{"formula": "Mg3YCu3", "sg": "P63/m", "case": "(0001) surface, 6.5 Å film", "xc": "hybrid DFT (HSE06)", "theoretical band gap [eV]": 0.00}
{"formula": "Na₂Li₂V₄Se₅S₃", "sg": "Cm", "xc": "HSE12", "theoretical band gap [eV]": 0.56}
{"formula": "Sr₄SnP", "sg": "P4/mmm", "case": "(101)-oriented surface, 8.7 Å thick film", "xc": "hybrid DFT (HSE06)", "theoretical band gap [eV]": 0.00}
{"formula": "CaNiSiGe₂", "sg": "I4mm", "case": "(100)-oriented surface, 4.2 Å thick film", "xc": "hybrid DFT (HSE06)", "theoretical band gap [eV]": 0.00}
{"formula": "Ni5AuInCo", "sg": "Immm", "xc": "hybrid DFT (HSE06)", "theoretical band gap [eV]": 0.00}
{"formula": "Ti3Ta2Ru4Co", "sg": "P4mm", "case": "(110) surface, 8.6 Å film", "xc": "hybrid DFT (HSE06)", "theoretical band gap [eV]": 0.00}
{"formula": "Ba₂SrAg", "sg": "Pnma", "xc": "HSEsol", "theoretical band gap [eV]": 0.00}
{"formula": "La6InSn2", "sg": "P-62m", "case": "(10-10) surface, 22.6 Å film", "xc": "SG4", "theoretical band gap [eV]": 0.00}
{"formula": "Ba₂La₂SiGe₃", "sg": "Cm", "xc": "MS-B86bl", "theoretical band gap [eV]": 0.00}
{"formula": "YMnSiN", "sg": "P4/nmm", "case": "(100) surface, 3.6 Å film", "xc": "PBEsol+DMFT", "theoretical band gap [eV]": 0.00}
{"formula": "Ag2V3S6Se", "sg": "P-62m", "case": "(10-10) surface, 4.7 Å film", "xc": "PBEsol+DMFT", "theoretical band gap [eV]": 0.00}
{"formula": "GdZnPO", "sg": "R3̄m", "case": "(112̄0)-oriented surface, 9.7 Å thick film", "xc": "DFT (PBEsol)", "theoretical band gap [eV]": 0.84}
{"formula": "CdZn₂Te₃", "sg": "Imm2", "case": "(010)-oriented surface, 13.2 Å thick film", "xc": "HISS", "theoretical band gap [eV]": 2.57}
{"formula": "Ni3CuAl2", "sg": "P4/mmm", "case": "(110) surface, 6.1 Å film", "xc": "HISS", "theoretical band gap [eV]": 0.00}
{"formula": "RhAg₃Zn₄", "sg": "P4/mmm", "case": "(110)-oriented surface, 10.8 Å thick film", "xc": "hybrid DFT (HSE06)", "theoretical band gap [eV]": 0.00}
{"formula": "Ba5Mg4In4", "sg": "C2/m", "case": "(101) surface, 14.1 Å film", "xc": "hybrid DFT (HSE06)", "theoretical band gap [eV]": 0.00}